DFT results

Q: What does r²SCAN shifted to the HSE06 gap give for Pm2P3N7 [No. 15] (remark: 4f levels left out)?
A: The direct absorption edge (α = 1 μm⁻¹) is 4.05 eV, the theoretical blueshift of the absorption onset from the bandgap is 0.28 eV, the direct absorption edge (α = 10 μm⁻¹) is 4.64 eV, the direct optical absorption coefficient α at λ = 589 nm is 0.00 per μm and the ideal solar conversion efficiency of a 0.5 micron thick PV cell without phonon-assisted absorption is 0.0 %.

Task: estimate the r2SCAN meta-GGA result for AlMgBaGe2 [No. 119].
Answer: elastic tensor component C11 106 GPa, elastic tensor component C12 26.1 GPa, elastic tensor component C13 34.6 GPa, elastic tensor component C33 48.3 GPa, elastic tensor component C44 32.3 GPa and elastic tensor component C66 37.6 GPa

Q: What does r2SCAN meta-GGA give for TaTiHf2N [No. 123]?
A: The enthalpy of formation is -0.8 eV/atom.

Task: estimate the r2SCAN meta-GGA result for Al6Zn5Ag [No. 65].
Answer: interband ε2 at 3 eV 11 and interband ε2 at 5 eV 1.6

Task: estimate the r2SCAN meta-GGA result for Yb2NiOs3 [R-3m].
Answer: dNN(Os–Os) 2.59 Å, minimum nickel–osmium bond distance d_min 2.64 Å and minimum ytterbium–nickel bond distance d_min 3.04 Å

Q: What does r2SCAN meta-GGA give for Ga3PtY2 [No. 8]?
A: The reflectivity at 450 nm is 44 %, the reflectivity at 550 nm is 50 %, the reflectivity at 633 nm is 56 % and the reflectivity at 650 nm is 56 %.

Task: estimate the r2SCAN meta-GGA result for RuMnTiHf [No. 216].
Answer: enthalpy of formation -0.4 eV/atom

Task: estimate the HSE06 hybrid DFT result for Hg2Nb2O7 [Fd-3m].
Answer: theoretical bandgap energy 2.0 eV
As measured, it has a band gap of 1.8 eV.

Q: What does r²SCAN + spin-orbit coupling give for BeCs2Br4 [No. 11]?
A: The energy separation of the spin-split valence bands is 0.00 meV, the linear spin-splitting coefficient for holes is 0.00 eV Å, the conduction-band spin splitting is 0.00 meV and the k-linear conduction-band spin-splitting coefficient is 0.00 eV Å.

Task: estimate the r²SCAN+rVV10 result for SrGeSe3 [No. 12].
Answer: electron density-of-states effective mass 0.34 m_e, conduction-band effective DOS at 300 K 4.9e+18 per cm³, energy distance from the lowest conduction band to the next 0.07 eV, hole eff. mass 0.84 m_e, hole DOS mass mdh 0.83 m_e and effective density of states for holes at T = 300 K 1.9e+19 per cm³

Task: estimate the r²SCAN+rVV10 result for C10H22N2O4Zn [C2/c].
Answer: electron density-of-states effective mass 16 m_e, conduction-band effective DOS at 300 K 1.5e+21 per cm³, energy distance from the lowest conduction band to the next 0.00 eV, hole eff. mass 17 m_e, hole DOS mass mdh 17 m_e and effective density of states for holes at T = 300 K 1.8e+21 per cm³

Q: What does r2SCAN meta-GGA give for Nb3InLiCl9 [No. 2]?
A: The band gap pressure coefficient is -24.3 meV/GPa, the theoretical slope of Eg versus the natural logarithm of volume is 0.51 eV, the theoretical change in the smallest direct energy gap per unit volumetric strain is 0.22 eV and the K is 21.1 GPa.

Q: What does r²SCAN + spin-orbit coupling give for CdH2F4 [No. 70]?
A: The Eg (r2SCAN+SOC) is 5.66 eV.

Task: estimate the r²SCAN + spin-orbit coupling result for magnesium pyrovanadate [No. 15].
Answer: energy separation of the spin-split valence bands 0.00 meV, linear spin-splitting coefficient for holes 0.00 eV Å, conduction-band spin splitting 0.00 meV and k-linear conduction-band spin-splitting coefficient 0.00 eV Å

Q: What does r2SCAN meta-GGA give for IrZr5 [No. 12]?
A: The enthalpy of formation is -0.3 eV/atom.

Task: estimate the r2SCAN meta-GGA result for Zn3Au4AgSr2 [No. 115].
Answer: intraband plasma frequency 5.27 eV, √⟨v_F²⟩ 7.43 ×10⁵ m/s, electrical resistivity times electron MFP 14.2 ×10⁻¹⁶ Ω m², lowest free-carrier plasma energy 4.46 eV, plasma frequency along the direction where it is highest 5.64 eV and ρλ product along the best axis 12.5 ×10⁻¹⁶ Ω m²

Task: estimate the r²SCAN+rVV10 result for InScSrBr6 [No. 163].
Answer: enthalpy of formation -1.8 eV/atom

Task: estimate the r²SCAN+rVV10 result for Al2SrTe2Se2 [No. 66].
Answer: volume 30 Å³/atom

Task: estimate the r2SCAN meta-GGA result for ZrLaGe [No. 139].
Answer: n(Ge 4s) per atom summed over filled states 1.4, mean energy of the filled germanium 4s states measured from the Fermi level -8.16 eV, n(Ge 4p) per atom summed over filled states 3.1 and mean energy of the filled germanium 4p states measured from the Fermi level -2.00 eV

Task: estimate the r²SCAN+rVV10 result for C8H10N4O4S [No. 2].
Answer: n(C 2p) per atom summed over filled states 2.5, carbon 2p band centre (filled states only, valence band top at zero) -5.41 eV, n(H 1s) per atom summed over filled states 0.5, hydrogen 1s band centre (filled states only, valence band top at zero) -7.11 eV, n(O 2p) per atom summed over filled states 4.6 and oxygen 2p band centre (filled states only, valence band top at zero) -3.93 eV

Task: estimate the r2SCAN meta-GGA result for Nb4VS8 [P63/mmc].
Answer: elastic tensor component C11 207 GPa, elastic tensor component C12 55.3 GPa, elastic tensor component C13 35.2 GPa, elastic tensor component C33 137 GPa and elastic tensor component C44 55.6 GPa

Q: What does r²SCAN shifted to the HSE06 gap give for GaIrTiMg [No. 216]?
A: The static index of refraction (electronic only) is 4.24, the ε_inf is 17.9, the index of refraction n for 589 nm light is 6.51, the direct absorption edge (α = 1 μm⁻¹) is 1.80 eV, the theoretical blueshift of the absorption onset from the bandgap is 0.15 eV and the direct absorption edge (α = 10 μm⁻¹) is 2.04 eV.

Q: What does r2SCAN meta-GGA give for Ga5IrSc2 [No. 139]?
A: The intraband plasma frequency is 5.74 eV, the √⟨v_F²⟩ is 6.95 ×10⁵ m/s, the electrical resistivity times electron MFP is 11.0 ×10⁻¹⁶ Ω m², the lowest free-carrier plasma energy is 5.33 eV, the plasma frequency along the direction where it is highest is 5.94 eV and the ρλ product along the best axis is 10.4 ×10⁻¹⁶ Ω m².

Task: estimate the r²SCAN+rVV10 shifted to the HSE06 gap result for silver fluorosulfate [No. 12].
Answer: direct absorption edge (α = 1 μm⁻¹) 5.51 eV, theoretical blueshift of the absorption onset from the bandgap 0.84 eV, direct absorption edge (α = 10 μm⁻¹) 7.21 eV, direct optical absorption coefficient α at λ = 589 nm 0.00 per μm and ideal solar conversion efficiency of a 0.5 micron thick PV cell without phonon-assisted absorption 0.0 %

Task: estimate the HSE06 hybrid DFT result for UAg4Se5 [No. 87].
Answer: theoretical bandgap energy 0.0 eV

Q: What does r²SCAN+rVV10 give for C12H14N4 [No. 2]?
A: The n(C 2p) per atom summed over filled states is 2.8, the carbon 2p band centre (filled states only, valence band top at zero) is -5.63 eV, the n(H 1s) per atom summed over filled states is 0.7, the hydrogen 1s band centre (filled states only, valence band top at zero) is -6.38 eV, the n(N 2p) per atom summed over filled states is 3.8 and the nitrogen 2p band centre (filled states only, valence band top at zero) is -4.38 eV.

Q: What does r²SCAN+U+rVV10 give for Mn2SrCl6 [No. 162]?
A: The electron density-of-states effective mass is 13 m_e, the conduction-band effective DOS at 300 K is 1.1e+21 per cm³, the ΔE to next CB (same spin) is 0.00 eV, the hole eff. mass is 3.8 m_e, the hole DOS mass mdh is 6.3 m_e and the effective density of states for holes at T = 300 K is 3.9e+20 per cm³.

Task: estimate the r2SCAN meta-GGA result for CuScY2 [No. 99].
Answer: mean Bader charge on yttrium atoms 0.58 e, mean Bader charge on scandium atoms 0.83 e and mean Bader charge on copper atoms -1.91 e

Task: estimate the r²SCAN+rVV10 result for Pd2BaSb [No. 59].
Answer: theoretical band gap including spin-orbit coupling 0.00 eV

Q: What does r2SCAN meta-GGA give for Zn3AgPt4La2 [No. 115]?
A: The interband ε2 at 3 eV is 13 and the interband ε2 at 5 eV is 6.5.

Q: What does r2SCAN meta-GGA give for Pt2Ni5Cr [No. 55]?
A: The mean Bader charge on chromium atoms is 1.01 e, the mean Bader charge on nickel atoms is 0.13 e and the mean Bader charge on platinum atoms is -0.84 e.

Task: estimate the r²SCAN+rVV10 result for Fe3La2 [No. 164].
Answer: bulk modulus B0 33 GPa